Calculated properties

clean 2×1-reconstructed Si(001) surface, band of the symmetric Sn-H stretch of SnH3 bonded to Ge (one mode per cell) at the reacting site after the step SnH4(g) → SnH3* + H* (at neighbouring atoms of two dimers in one row (bare Ge and bare Ge)), cell covering 2.4 square nanometres by rev-vdW-DF2 (remark: the product may have lower forms) → mean internuclear distance r of the bonds taking part in the stretch 1.725 Å
α-cristobalite SiO2(101) with 4.9 single silanols per nm², band of the O-H stretch of OH bonded to Hf and Si (one mode per cell) at the reacting site before the step O-Hf(NEtMe)(OH)2* + H2O → O-Hf(OH)3* + HNEtMe (earlier: Hf(NEtMe)4 binds at O-H and loses NEtMe as HNEtMe, then H2O replaces the grafted group's NEtMe with OH, releasing HNEtMe (twice)), 1.6 nm² cell by r2SCAN+rVV10 → mean internuclear distance r of the bonds taking part in the stretch 0.968 Å, interatomic force constant along the bond axis, from the Cartesian Hessian 46.8 eV/Å²
OH-terminated amorphous InGaZnO<sub>4</sub> (6.9 OH nm⁻²), band of the Al-O stretch of OH bonded to Al (mixed with the skeletal bend at Ga bonded to five O; the lower in wavenumber of 2 such; one mode per cell) at the reacting site after the step O-AlMe(OiPr)* + H2O → O-Al(OH)(OiPr)* + CH4 (earlier: AlMe2(OiPr) monomer binds at O-H and loses Me as CH4), cell covering 1.2 square nanometres by PBEsol (remark: one small patch, and a learned potential made the glass; the product may have lower forms) → mean internuclear distance r of the bonds taking part in the stretch 1.713 Å